DFT results

Crystal, Space group, System, Functional, Remark, Result
tetragonal ErNbO₄, I4̄m2, -, SevenNet-0 (machine-learned potential), -, min. optical phonon freq. at Γ (imag. as negative) -152.0 cm⁻¹
tetragonal Ge₂ZrHfO₆, P4/mmm, -, PBEsol, doubtful, hole effective mass m_h* harmonically averaged over directions 1.605 m₀
orthorhombic PbSnSSe, Amm2, -, LDA, -, V/N 24.6 A^3/atom
cubic MoMn, Pm3̄m, -, PBEsol, -, electronic DOS in a window of about ±0.2 eV centered on the Fermi energy 1.464 states/eV per atom; Fermi velocity averaged over the Fermi surface 3.371 10⁵ m/s; E − E(Cmmm) 12.31 meV atom⁻¹
orthorhombic Ta₃VW₂N₆, Pmm2, "+3% biaxial strain in the (001) plane, other dimensions held", PBEsol, -, theoretical E_g 0.00 eV
CoCuGeSi, Pmc21, -2.4% uniaxial strain along [010], PBEsol, -, length of lattice vector a 3.452 Å; unit-cell parameter b 5.593 Å; lattice constant c 5.305 Å; D_calc 7.238 g/cm3; ⟨d_NN⟩ 2.304 Å; d_min(Ge–first shell) 2.331 Å
tetragonal Ge₂N₂O, I4/mmm, at 4.5 GPa, MS2, -, electronic DOS in a window of about ±0.2 eV centered on the Fermi energy 0.079 states/eV per atom
GeS, -, "2D form, on the lattice of SnS", PBE+SOC, -, CBM effective mass 0.36 m₀
monoclinic Y₂GeSiO₇, Cm, +3% uniaxial strain along [001], LDA, doubtful, hole effective mass m_h* harmonically averaged over directions 3.390 m₀
monoclinic Fe₂CoNiB₄, Pm, -, WC, -, electronic DOS in a window of about ±0.2 eV centered on the Fermi energy 0.493 states/eV per atom; spin polarization near E_F -54.50 %; maximum site-projected spin moment 0.677 μB
CdCl2-type NiCl2, R-3m, +2% biaxial strain in the (0001) plane, HSE06, -, magnetic moment per atom 0.67 μ_B/atom
InScO3, C2/m, -, SevenNet-l3i5 (machine-learned potential), -, VRH shear modulus G 33.56 GPa; isotropic Young's modulus in the Voigt–Reuss–Hill (VRH) scheme 92.96 GPa
CdSiP2, I-42d, -, r2SCAN, -, V/N 21.2 A^3/atom
cubic SrMgGe, F4̄3m, -, LDA, without LO-TO splitting, highest optical phonon frequency at Γ 203 cm⁻¹
Pb10S9Se, C2/m, +4.5% uniaxial strain along [001], PET-OMAD-S (machine-learned potential), -, energy relative to the unstrained structure 6.979 meV atom⁻¹; uniaxial normal stress (compression negative) 1.989 GPa
Pb4GeSn3, Cm, -, PET-OMat-S (machine-learned potential), -, V/N 38.3 A^3/atom